DFT results

| compound | symmetry | system | method | calculated band gap [eV] |
|---|---|---|---|---|
| trigonal Ga₂BSbAs₂(11-20) slab | P3m1 | 5.8 Å film | r²SCAN+D3(BJ)-ATM | 0.2 |
| Y₂C₂IBr | - | freestanding sheet | DFT (PBE) | 0.0 |
| BaCa2F6 | P-3m1 | (10-10) surface, 3.5 Å film | HSE06@PBE | 7.9 |
| monoclinic GeSiO₄(010) slab | P2₁/c | 6.5 Å film | HSE06@PBE | 4.9 |